DFT results

At the r2SCAN+rVV10 level, Ca5Sb4 [Cmce] shows a net magnetic moment μ of 0.00 μB/atom. According to r2SCAN+rVV10, CsAgI2 [I4/mcm, #140] has a net magnetic moment μ of 0.00 μB/atom. According to r2SCAN, Lu2BeO4 [P21/m, #11] has a net magnetic moment μ of 0.00 μB/atom. According to r2SCAN, Tb8CoGa3 [P63mc, #186] (remark: 4f moments left out; the magnetic order is undecided) has a net magnetic moment μ of 0.00 μB/atom. At the r2SCAN+rVV10 level, CrI2 [I41/amd] shows a net magnetic moment μ of 0.00 μB/atom. At the r2SCAN level, K2EuNbO4S [P4/nmm, #129] shows a net magnetic moment μ of 0.00 μB/atom. According to r2SCAN+rVV10, Zr3Rh2IrBi3 [Imm2, #44] has a net magnetic moment μ of 0.00 μB/atom. According to r2SCAN, LaMoSiH [P4/nmm, #129] has a net magnetic moment μ of 0.00 μB/atom. At the r2SCAN+rVV10 level, AuIrTeBr2 [C2/m, #12] shows a net magnetic moment μ of 0.00 μB/atom. According to r2SCAN+rVV10, RbNi2As4 [I4/mmm, #139] has a net magnetic moment μ of 0.00 μB/atom. At the r2SCAN+rVV10 level, RbLa2AgSe4 [R-3m] shows a net magnetic moment μ of 0.00 μB/atom. According to r2SCAN, MgAu4Sn5 [Pmc21] has a net magnetic moment μ of 0.00 μB/atom. At the r2SCAN+U level, Li2MnVF6 [P2/c, #13] shows a net magnetic moment μ of 0.00 μB/atom. At the HSE06 level, LiAcTeF2 [R3m, #160] shows a net magnetic moment μ of 0.00 μB/atom. At the r2SCAN level, Li6Cu2ZnO6 [C2/m, #12] shows a net magnetic moment μ of 0.00 μB/atom. At the r2SCAN+rVV10 level, K6Po2Te [P4/nmm, #129] shows a net magnetic moment μ of 0.00 μB/atom. At the rev-vdW-DF2 level, Ti2CdH2 [I4/mmm, #139] shows a net magnetic moment μ of 0.00 μB/atom. At the r2SCAN level, Mn3CP [I4/mcm] shows a net magnetic moment μ of 0.29 μB/atom. At the r2SCAN level, KAlSiO4 [P31c, #159] shows a net magnetic moment μ of 0.00 μB/atom. According to r2SCAN+rVV10, YBiO2Cl2 [P4mm, #99] has a net magnetic moment μ of 0.00 μB/atom. According to PBEsol, NaTcO3 [Pnma, #62] has a net magnetic moment μ of 0.00 μB/atom. According to PBE, W4AlC5 [P63/mmc, #194] has a net magnetic moment μ of 0.00 μB/atom. According to r2SCAN, WRe2B [Cmcm, #63] has a net magnetic moment μ of 0.00 μB/atom. At the r2SCAN level, Ba2Hg [I4/mmm, #139] shows a net magnetic moment μ of 0.00 μB/atom. According to r2SCAN, RbLi2Ag2Br5 [C2, #5] has a net magnetic moment μ of 0.00 μB/atom. At the PBE level, CrB2 [P63/mmc, #194] shows a net magnetic moment μ of 0.00 μB/atom. According to r2SCAN, Li3Mg3Cu [R3m] has a net magnetic moment μ of 0.00 μB/atom. According to r2SCAN+rVV10, ScHf2TiTe2 [C2/m, #12] has a net magnetic moment μ of 0.00 μB/atom. At the r2SCAN level, Sr3CaV4O12 [I4/mmm, #139] (remark: the magnetic order is undecided) shows a net magnetic moment μ of 0.00 μB/atom. At the r2SCAN level, SrSiOS2 [Cm] shows a net magnetic moment μ of 0.00 μB/atom. According to r2SCAN+U, Mn3V2O8 [R-3m] has a net magnetic moment μ of 0.38 μB/atom. At the HSE06 level, TlPbO2Cl [P21/m, #11] shows a net magnetic moment μ of 0.00 μB/atom.